When Bi2Zn2Mn3In4Te7Se (Pmm2) is calculated with r²SCAN+rVV10, the volume is 32.7 Å³ per atom.